Simulation summary

formula, symmetry, system, theory, E_vac − E_VBM [eV]
ZnBe₃STeSe₂, "Cm, monoclinic", "(010) surface, film thickness 11.4 Å", HSE06@PBE, 6.36